Calculated properties

Calculations on a neutral Rb interstitial in Rb2NiBr4Cl2 [I4/mmm] (36-atom cell) with DFT (PBEsol) yield an electronic DOS in a window of about ±0.4 eV centered on the Fermi energy of 0.273 states/eV per atom.
Calculations on Pb substituting for Bi in Ba2Bi [I4/mmm] (1 in 10) with BEEF-vdW (remark: doubtful: the average over energy may be far from the value at the Fermi level itself, and can even change the other way) yield an electronic DOS in a window of about ±0.4 eV centered on the Fermi energy of 0.534 states/eV per atom.
Calculations on neutral C in an interstitial position (Cᵢ) in RhPd₃ [No. 221] (32-atom cell) with hybrid DFT (HSE06) yield an electronic DOS in a window of about ±0.4 eV centered on the Fermi energy of 1.007 states/eV per atom.
Calculations on Hf₂Zr₃C₂N₃ [No. 8] with r2SCAN-L yield an electronic DOS in a window of about ±0.4 eV centered on the Fermi energy of 0.236 states/eV per atom.
Calculations on Pt5Ag6 [Cm] with hybrid DFT (HSE06) yield an electronic DOS in a window of about ±0.4 eV centered on the Fermi energy of 0.354 states/eV per atom.
With r2SCAN+SOC, we obtain for a neutral Se vacancy (site 4 of 4) in PtSeTe [P3m1] (36-atom cell) an electronic DOS in a window of about ±0.4 eV centered on the Fermi energy of 0.358 states/eV per atom.
Calculations on WMoPtAl₉ [No. 149] with DFT (r2SCAN) yield an electronic DOS in a window of about ±0.4 eV centered on the Fermi energy of 0.443 states/eV per atom.
With GAM, we obtain for U₂Pt₂In [No. 136] an electronic DOS in a window of about ±0.4 eV centered on the Fermi energy of 1.951 states/eV per atom, a DOS spin polarization near EF of 57.21 % and a maximum local spin moment of 2.450 μB.
With DFT (PBEsol), we obtain for a Ti dopant on a vanadium site (Ti_{V}) (9-fold site) in V₃Al [No. 123] (1 in 24) an electronic DOS in a window of about ±0.4 eV centered on the Fermi energy of 0.855 states/eV per atom.
With DFT (r2SCAN), we obtain for Pb substituting for Sb in Zr5Sb3S [P63/mcm] (1 in 12) an electronic DOS in a window of about ±0.4 eV centered on the Fermi energy of 0.534 states/eV per atom.
With DFT (LDA), we obtain for a neutral vanadium monovacancy (v_{V}) (8-fold site) in V₅P₃N [No. 193] (36-atom cell) an electronic DOS in a window of about ±0.4 eV centered on the Fermi energy of 0.799 states/eV per atom.
With rev-vdW-DF2, we obtain for a vanadium dopant on a Sn site (site 1 of 4) in Sn₄S₃SeTe₄ [No. 156] (1 in 12) an electronic DOS in a window of about ±0.4 eV centered on the Fermi energy of 0.369 states/eV per atom.
Calculations on Zr₃RhCu₂Al₃ [No. 189] with DFT (PBEsol) yield an electronic DOS in a window of about ±0.4 eV centered on the Fermi energy of 0.767 states/eV per atom, a GH of 68.13 GPa, a Young's modulus E in the Hill approximation of 176.1 GPa, an elastic stiffness c11 of 219.8 GPa, an elastic stiffness c12 of 86.37 GPa and an elastic stiffness c13 of 117.5 GPa.
Calculations on a Sn dopant on an Ir site (Sn_{Ir}) in FeIr₃ [No. 221] (1 in 24) with r2SCAN+rVV10 yield an electronic DOS in a window of about ±0.4 eV centered on the Fermi energy of 0.839 states/eV per atom, a DOS spin polarization near EF of 20.24 % and a maximum local spin moment of 3.307 μB.
Calculations on a neutral Pt-on-Sc antisite (Pt_{Sc}) in ScPt₅P [No. 123] (28-atom cell) with r2SCAN+SOC yield an electronic DOS in a window of about ±0.4 eV centered on the Fermi energy of 0.412 states/eV per atom.
Calculations on Ru substituting for Al in Al [I4/mmm] (1.56% Ru) with r2SCAN+SOC yield an electronic DOS in a window of about ±0.4 eV centered on the Fermi energy of 0.347 states/eV per atom.
Calculations on Y₂Pt₃AlSi₄ [No. 115] with r2SCAN+SOC yield an electronic DOS in a window of about ±0.4 eV centered on the Fermi energy of 0.271 states/eV per atom.
Calculations on an Au dopant on a Cu site (Au_{Cu}) (site 4 of 4) in Ag₂Cu₂Al [No. 156] (6.25% Au) with rev-vdW-DF2 yield an electronic DOS in a window of about ±0.4 eV centered on the Fermi energy of 0.274 states/eV per atom.
With DFT (r2SCAN), we obtain for a Co dopant on a Ru site (Co_{Ru}) in Mg₃Ru₂Ga₃ [No. 189] (1 in 6) an electronic DOS in a window of about ±0.4 eV centered on the Fermi energy of 0.476 states/eV per atom.
Calculations on TaMn₃Cr₂ [No. 65] with DFT (PBEsol) yield an electronic DOS in a window of about ±0.4 eV centered on the Fermi energy of 1.370 states/eV per atom, a DOS spin polarization near EF of 12.41 % and a ΔH_mix relative to TaCr₅ (Cmmm) and TaMn₅ (Cmmm) of -29.61 meV atom⁻¹.
With HISS, we obtain for a neutral Sn monovacancy (V_{Sn}) in Hf₆RhSn₂ [No. 189] (27-atom cell) an electronic DOS in a window of about ±0.4 eV centered on the Fermi energy of 0.575 states/eV per atom.
Calculations on a neutral Al monovacancy (V_{Al}) (10-fold site) in SrPd₄Al₈ [No. 12] (26-atom cell) with DFT (PBEsol) yield an electronic DOS in a window of about ±0.4 eV centered on the Fermi energy of 0.371 states/eV per atom.
With WC, we obtain for an Y dopant on a La site (Y_{La}) (next to 4 Fe and 10 Sn) in La₃Fe₂Sn₇ [No. 10] (1 in 6) an electronic DOS in a window of about ±0.4 eV centered on the Fermi energy of 0.708 states/eV per atom and a DOS spin polarization near EF of -24.54 %.
With hybrid DFT (HSE06), we obtain for a neutral Nb vacancy (site 2 of 4) in Nb6WIr [Amm2] (32-atom cell) an electronic DOS in a window of about ±0.4 eV centered on the Fermi energy of 0.581 states/eV per atom.
With TM, we obtain for Ta6Ga5 [P63/mmc] an electronic DOS in a window of about ±0.4 eV centered on the Fermi energy of 0.429 states/eV per atom.
With HISS, we obtain for Al substituting for Fe in ZrFeCo4 [F-43m] (1 in 4) an electronic DOS in a window of about ±0.4 eV centered on the Fermi energy of 0.344 states/eV per atom, a DOS spin polarization near EF of -12.87 %, a total spin magnetic moment of the cell of 33.95 μB and a maximum local spin moment of 3.384 μB.
Calculations on a neutral Hf vacancy (site 2 of 3) in Sc3Hf5N8 [R-3m] (32-atom cell) with r2SCAN+SOC yield an electronic DOS in a window of about ±0.4 eV centered on the Fermi energy of 0.197 states/eV per atom.
Calculations on a neutral S self-interstitial (Sᵢ) in AuCu₂GaS₄ [No. 121] (32-atom cell) with DFT (r2SCAN) yield an electronic DOS in a window of about ±0.4 eV centered on the Fermi energy of 0.519 states/eV per atom.
Calculations on Ga substituting for Mg in MgCuP [P63/mmc] (12.5% Ga) with HSE03 yield an electronic DOS in a window of about ±0.4 eV centered on the Fermi energy of 0.148 states/eV per atom.
With DFT (r2SCAN), we obtain for TaMoSiC3 [Cm] an electronic DOS in a window of about ±0.4 eV centered on the Fermi energy of 0.452 states/eV per atom, a GH of 86.42 GPa, a Young's modulus E in the Hill approximation of 229.6 GPa, an isotropic Poisson ratio (VRH) of 0.328, a polycrystalline longitudinal elastic wave velocity vl of 6.660 km/s and an isotropic aggregate VS of 3.369 km/s.
Calculations on a neutral Ag monovacancy (V_{Ag}) in Pd₃AgCu₂ [No. 123] (24-atom cell) with MS-B86bl (remark: doubtful) yield an electronic DOS in a window of about ±0.4 eV centered on the Fermi energy of 1.210 states/eV per atom.
Calculations on MgRh₂Ni [No. 119] with SOGGA (remark: doubtful: the average over energy may be far from the value at the Fermi level itself, and can even change the other way) yield an electronic DOS in a window of about ±0.4 eV centered on the Fermi energy of 1.099 states/eV per atom.